scalar-relativistic ωB97M-V run on free pair of neutral gallium and thallium atoms, lowest electronic state found, relative to the separated-atom limit (remark: not checked against measurements; lacks spin-orbit coupling, which matters here) finished: interaction energy ΔE_int at 1.1 Å = 133.7 eV, interaction energy ΔE_int at 1.2 Å = 84.64 eV, interaction energy ΔE_int at 1.3 Å = 54.07 eV, interaction energy ΔE_int at 1.4 Å = 34.75 eV, interaction energy ΔE_int at 1.5 Å = 22.35 eV, interaction energy ΔE_int at 1.6 Å = 14.30 eV
PBE0-D3(BJ)//ωB97X-D3(BJ) run on gas-phase dissociative ionization e⁻ + GaF3(thf) → GaF2(thf)⁺ + F + 2 e⁻, thf: tetrahydrofuran (remark: not checked against measurements) finished: thermochemical onset at 0 K = 12.21 eV
r2SCAN molecular dynamics run on cubic Ge (germanium) (Fd-3m, cubic), struck Ge lattice atom, single 17.2 eV recoil along [-1 -0.52 -0.09] in a 144-atom cell at 0 K, 4-fold Ge coordination, launched 43° from the vector to a bonded neighbour, initial line of flight passing 1.2 Å from the Ge atom 3.8 Å ahead finished: kinetic energy of the primary knock-on atom at 664.62 fs = 0.06 eV, kinetic energy of the primary knock-on atom at 1002.12 fs = 0.09 eV
ωB97M-V//ωB97X-D3(BJ) run on Br loss from CHClBr⁺ to give CHCl⁺ in the gas phase (remark: not checked against measurements) finished: dissociation energy D_0 = 3.88 eV
r2SCAN-D4//ωB97X-D3(BJ) run on removal of one chlorine atom from an isolated CCl2I2 molecule to leave CClI2 (remark: not checked against measurements) finished: bond dissociation energy (BDE) at 0 K = 2.64 eV
rev-vdW-DF2//r2SCAN+rVV10 run on hydroxylated monoclinic ZrO2(-111), with 4.5 bridging OH per nm², reaction C4H9O2* + H2 → C4H10O2 + H* at a full inhibitor layer of butanal (bound by butanal + H* → C4H9O*; 3.0 per nm²), 1.33 nm² cell (remark: r2SCAN+rVV10 missed its lab check on layers' densities and losses; the reference surface relaxed to a lower form) finished: E_a from the adsorbed state = 1.30 eV, ΔE_TS (vs. separated reactants) = 1.20 eV, ΔE_rxn (separated reactants → adsorbed products) = 1.07 eV, reaction energy including product desorption, relative to the separated reactants = 2.52 eV, by-product desorption energy = 1.45 eV
HSE06 ΔSCF run on amorphous SiO2 film on amorphous InGaZnO4, In atom (bonded to 5 O at 1.98 to 2.43 Å; 3.3 Å from the defect's centre; 0.7 Å into the amorphous SiO2 from the interface) at an O vacancy (charge 0; 1.3 Å into the amorphous InGaZnO4 from the interface) in a stack (remark: atoms' shifts narrowly missed their lab check; one small model of the interface; includes a wider rearrangement of the stack; includes this model's interface dipole) finished: ΔE_B(In 3d) referenced to the average line position inside the a-InGaZnO4 layer without the defect = 0.56 eV
ωB97M-V//ωB97X-D3(BJ) run on gas-phase dissociation SiH3Et → SiH3 + C2H5 (remark: not checked against measurements) finished: bond dissociation energy (BDE) at 0 K = 3.62 eV
r2SCAN + a wind-force scattering model run on cubic Ta (tantalum metal) (Im-3m, cubic), impurity-diffusion jump of one silicon atom into a neighboring tantalum vacancy, jump vector (0.5, 0.5, 0.5) in fractional coordinates, jump length 2.86 Å (remark: this method missed its lab check; its sign is often wrong in transition metals) finished: wind effective charge–resistivity product K for current along the hop direction (negative if the atom is pushed with the electrons) = 103 μΩ·cm
CCSD(T)//PBE0-D3(BJ) run on gas-phase reaction SiH2(NHtBu)2 + H2O → SiH2(NHtBu)(OH) + tBuNH2 (remark: not checked against measurements) finished: reaction enthalpy at 298 K = -41.1 kJ mol⁻¹
r2SCAN+rVV10 run on initially bare Si0.5Ge0.5(100), with buckled dimers (p(2×2)), after adsorbing 3.3 HF per nm², 1.23 nm² cell (remark: one random arrangement of the alloy) finished: mean net atomic charge (Bader) of added H with 1 Ge neighbours = -0.28 e, mean H-Ge bond length for added H bonded to 1 Ge = 1.533 Å
r²SCAN run on β-Ga2O3 (C2/m), Ge on Ga's site, tetrahedral Ga site, charge +1 finished: smallest eigenvalue of the on-site force-constant matrix of Ge = 31.3 eV/Å², intermediate principal on-site spring constant k_mid of germanium = 38.8 eV/Å², on-site force constant of Ge along the stiffest direction = 40.3 eV/Å²